Computed values

Formula; System; Method; Remark; Lasting energy change (of the relaxed slab holding the Br and whatever left it, at rest, over the untouched slab and the free projectile) [eV]
bare (-111)-oriented monoclinic HfO2 surface; one impact of a neutral 25 eV Br atom, incidence along the surface normal, lateral distance 0.80 Å to the O atom 1.2 Å below the top and 1.59 Å to the Hf atom 1.2 Å below the top, slab temperature 0 K; PBEsol on r2SCAN geometries; "not checked against measurements; one trajectory, not a mean"; -1.04